Computed values

| compound | space group | theory | result |
|---|---|---|---|
| RbMgInAs2 | #12 | r²SCAN+rVV10 | electrons per atom (filled shells, Rb 4p) 6.0; band centre from the valence band top (filled shells, Rb 4p) -11.50 eV; electrons per atom (filled shells, In 5s) 1.1; band centre from the valence band top (filled shells, In 5s) -5.71 eV; electrons per atom (filled shells, In 5p) 1.8; electrons per atom (filled shells, As 4s) 1.7 |
| Sb2S3 | #2 | r²SCAN+rVV10 | electrons per atom (filled shells, Sb 5s) 1.8; band centre from the valence band top (filled shells, Sb 5s) -8.20 eV; electrons per atom (filled shells, Sb 5p) 2.4; electrons per atom (filled shells, S 3p) 4.6; band centre from the valence band top (filled shells, S 3p) -2.32 eV |
| Zr5Ga2Ge | I4/mcm | r2SCAN | electrons per atom (filled shells, Zr 4d) 3.0; band centre from the Fermi level (filled shells, Zr 4d) -1.60 eV; electrons per atom (filled shells, Ga 4s) 1.1; band centre from the Fermi level (filled shells, Ga 4s) -6.65 eV; electrons per atom (filled shells, Ga 4p) 2.4; band centre from the Fermi level (filled shells, Ga 4p) -2.18 eV |
| Cu2InBSe4 | I-4 | r2SCAN | electrons per atom (filled shells, Se 4p) 4.5; band centre from the valence band top (filled shells, Se 4p) -3.88 eV |
| C12H12IN3O | #2 | r²SCAN+rVV10 | electrons per atom (filled shells, N 2p) 3.5; band centre from the valence band top (filled shells, N 2p) -5.43 eV; electrons per atom (filled shells, I 5p) 4.9; band centre from the valence band top (filled shells, I 5p) -2.18 eV |
| Sc2ZrCo | #62 | r2SCAN | electrons per atom (filled shells, Sc 3d) 1.8; band centre from the Fermi level (filled shells, Sc 3d) -1.45 eV; electrons per atom (filled shells, Zr 4d) 3.2; band centre from the Fermi level (filled shells, Zr 4d) -1.68 eV; electrons per atom (filled shells, Co 3d) 8.0; band centre from the Fermi level (filled shells, Co 3d) -1.92 eV |
| Sr2YCu3O7 | #47 | r2SCAN | electrons per atom (filled shells, Y 4d) 1.2; band centre from the Fermi level (filled shells, Y 4d) -3.96 eV; electrons per atom (filled shells, Cu 3d) 9.2; band centre from the Fermi level (filled shells, Cu 3d) -2.94 eV; electrons per atom (filled shells, O 2p) 5.1; band centre from the Fermi level (filled shells, O 2p) -3.12 eV |
| Rb2CeP2S7 | C2 | r²SCAN+rVV10 | electrons per atom (filled shells, S 3p) 4.7; band centre from the valence band top (filled shells, S 3p) -3.19 eV |